Simulation summary

At the r²SCAN ΔSCF level, an O atom (of a hydroxyl; neighbours Zn at 1.98 Å (which has 5 O), Zn at 2.14 Å (5 O), In at 2.36 Å (6 O); H at 0.967 Å; 0.97 Å from the defect) at interstitial H (charge -1; as a hydroxyl; nearest metals Zn at 2.5 Å, Zn at 2.5 Å, Ga at 2.7 Å, In at 2.9 Å and Ga at 3.0 Å) in InGaZnO₄ in the amorphous state (remark: a learned potential made the glass; it may ionize in a larger cell; metals trap two of the electrons, and in HSE06 such forms are almost never as stable as charge +1; without the cell's charged background, about 0.2 eV higher per unit of positive charge) shows an O 1s core-level shift (CLS) from the mean O binding energy in the pristine film of 1.07 eV.